DFT results

Within DFT-r2SCAN, tetragonal GaNi₄La₂P₃ (space group P-4m2) is found to have a mean atomic volume of 15.7 Å3/atom.
Within DFT-r2SCAN, cubic CrFr₃H₆ (space group Fm-3m) is found to have a mean atomic volume of 20.9 Å3/atom.
tetragonal Sn₄Cu₃PdBa₂ (space group P-4m2) was studied in DFT-r2SCAN, where its mean atomic volume equals 23.9 Å3/atom.
hexagonal In₂Pd₄LaSr (space group P-6m2) was studied in DFT-r2SCAN, where its mean atomic volume equals 22.8 Å3/atom.
Within DFT-r2SCAN, tetragonal Cu₆SrAs₂ (space group P4/mmm) is found to have a mean atomic volume of 16.0 Å3/atom.
monoclinic RhFe₃Mo₆N₂ (space group P2₁) was studied in DFT-r2SCAN, where its mean atomic volume equals 12.7 Å3/atom.
triclinic Co₂TlRbBr₈ (space group P-1) was studied in r2SCAN+U+rVV10, where its mean atomic volume equals 33.1 Å3/atom.
Zr2RuSi2 (space group P4/mbm) was studied in DFT-r2SCAN, where its mean atomic volume equals 16.6 Å3/atom.